Simulation summary

HSE06 hybrid DFT gives a single titanium adatom on a free-standing 2H-WS$_{2}$ monolayer compressed biaxially by 2% (remark: the same atoms are lower as another defect; such sites, shapes and spins missed their lab check) an overall spin moment when the charge is +2 of 2 μ_B, a nearest-neighbour Ti–S distance in charge state +2 of 2.42 Å, a Δz of Ti above the outermost atomic plane (q = +2) of 1.58 Å, a Ti Bader charge, charge state +2 of 1.44 e, an overall spin moment when the charge is +1 of 3 μ_B and a nearest-neighbour Ti–S distance in charge state +1 of 2.49 Å. HSE06 hybrid DFT gives the B-Mn pair ($\mathrm{B_{Ga}}$–$\mathrm{Mn_{Ga}}$) in hexagonal gallium nitride (charge +2, spin 1, about Cs symmetry, nucleus: Ga with 4 N at 1.93 to 2.03 Å, 3.19 Å from the atom with the most spin, mean of 2 alike) a ⁶⁹Ga quadrupole coupling constant of 22.0 MHz, a η of 0.26, a Voronoi atomic spin population ρ of 0.008 electrons, a site-projected net spin of s character (PAW sphere) of 0.003 electrons and a site-projected net spin of p character (PAW sphere) of 0.006 electrons. ωB97M(2) with measured sublimation enthalpies predicts that Rh(CH$_{2}$CHCH$_{2}$)(CO)$_{2}$(g) + 4 O$_{2}$(g) → Rh(s) + 5 CO$_{2}$(g) + (5/2) H$_{2}$(g) (remark: the same calculation in ωB97M-V missed its lab check) has a 298 K reaction enthalpy of -17.84 eV. G0W0@ωB97X-D3(BJ)//ωB97X-D3(BJ) predicts that gaseous GeH3Ph (name: phenylgermane) (remark: not checked against measurements) has a vertical ionization energy from occupied level 14 (counted from the HOMO, degenerate levels as one) of 23.5 eV and a vertical ionization energy from occupied level 15 (counted from the HOMO, degenerate levels as one) of 26.4 eV. harmonic transition-state theory on r²SCAN+rVV10//rev-vdW-DF2 predicts that the reaction Mo((CH3)3CN)2(N(CH3)2)2* → Mo((CH3)3CN)(N(CH3)2)2* + (CH3)3CN* on Si-terminated Mo5Si3(110) (remark: the same calculation in rev-vdW-DF2 missed its lab check on barriers) has a log10 of the forward rate constant in s⁻¹ at 200 °C of 1.3, a log10 of the forward rate constant in s⁻¹ at 300 °C of 3.0, a log10 of the forward rate constant in s⁻¹ at 400 °C of 4.2, a log10 of the site-normalized backward rate constant in s⁻¹ at unit coverages, 300 °C of -11.2 and a reactive sticking coefficient at 300 °C (log10) of 0.0. HSE06 hybrid DFT gives Sb incorporated on the Y sublattice ($\mathrm{Sb_{Y}}$) in cubic yttrium oxide (Y site surrounded by 6 O atoms averaging 2.28 Å away, m$_{tot}$(q = 0) = 0 μB, m$_{tot}$(q = -1) = 1 μB, q = -1 not in its ground-state configuration) (remark: one charge is never the lowest (negative U)) a mass-weighted structural difference ΔQ = (Σ m$_{i}$ ΔR_i²)^½ between charge states 0 and -1 of 6.11 amu^½ Å and a largest atomic displacement between the 0 and -1 charge states of 0.49 Å. r2SCAN meta-GGA gives an extra Ni atom in amorphous ZrSiO4 (charge +2, Fermi level at mid-gap, mean over cells' lowest sites) (remark: not checked against measurements; a learned potential made the glass) an E$_{sol}$ (ref. bulk Ni) of 0.28 eV and a solution energy relative to a free nickel atom of -4.31 eV. r2SCAN meta-GGA gives the Ag-P complex formed by replacing two Cu atoms with one Ag and one P in Cu (copper) (space group Fm$\bar{3}$m) (cell with 108 lattice sites, actual separation 2.68 Å, nominal site separation 2.53 Å, 4 mutual host neighbours) (remark: this method missed its lab check on indium's pairs in Cu and Ag) a binding energy (positive for attraction) of -0.074 eV. r2SCAN meta-GGA predicts that wurtzite ZnO with Na on 8.33% of the cation sites and Sc on 8.33% of the cation sites (stress-free, one quasi-random Zn40Na4Sc4O48 cell, uniform polarization reversal through the layered hexagonal structure) (remark: not checked against measurements) has an energy barrier for polarization reversal of 59.8 meV per formula unit, an energy of the switched state relative to the initial state, with the dopant sites unchanged of 9.9 meV per formula unit and a spontaneous polarization P$_{s}$ (half the switched charge along c) of 75.9 μC cm⁻². rev-vdW-DF2 with HSE06 band edges gives Mg incorporated on the Si sublattice ($\mathrm{Mg_{Si}}$) in ordered Ge$_{0.25}$Si$_{0.75}$ (space group P$\bar{4}$m2) (chemically ordered alloy, 2g lattice site, coordination shell of 2 Si and 2 Ge with mean radius 2.38 Å, atoms exchanged with the pure elemental phases) (remark: not checked against measurements) an E$_{form}$ (E$_{F}$ at midgap) of 2.08 eV and an equilibrium charge state for a mid-gap Fermi level of -1 e. r2SCAN meta-GGA gives Hf substituted at the Zr position in non-crystalline Ni$_{50}$Zr$_{50}$ (avg. over sites) (remark: a learned potential made the glass) a Bader partial charge of hafnium of 1.11 e, a Bader volume of Hf of 15.9 Å^3, a magnetic moment of the hafnium atom, m(Hf) of 0 μ_B and a shortest interatomic distance from Hf of 2.53 Å. BEEF-vdW on rev-vdW-DF2 geometries gives an ordered monolayer of the phosphonic acid C6H7O3P (R-PO(OH)2 → RPO3H* + ½ H2, R = phenyl) on pristine (0001) facet of Re (grafting density 3.81 molecules/nm², 2 per simulation cell) (remark: this kind of calculation missed its lab check; such changes were mostly too negative) a work function difference (coated minus uncoated) of -2.49 eV.